Calculated properties

r²SCAN run on zincblende BP (No. 216), La on the B site (LaB), +1 charge state, spin 1/2, La relaxed off-center (remark: rough, as its electronic state depends on the k-points) finished: La–P distance for the 2 nearest P atoms among the neighbors of La and of its initial site = 2.53 Å, La–P distance for the 3rd nearest P atom among the neighbors of La and of its initial site = 2.62 Å, La–P distance (4th nearest P among the neighbors of La and of its original site) = 2.73 Å, shortest La–B distance among the neighbors of La and of its initial site = 2.77 Å